DFT results

[r²SCAN] intermetallic Co₉Al₂Ga in Immm: energy of mixing ΔE_mix (reference states: Co₃Al and Co₃Ga, both in space group Fm-3m) = -1.128 meV per atom, polycrystalline Poisson's ratio ν (Hill average) = 0.287, vL (polycrystal) = 6.207 km/s, isotropic aggregate VS = 3.392 km/s, Debye temperature from elastic wave velocities = 501.0 K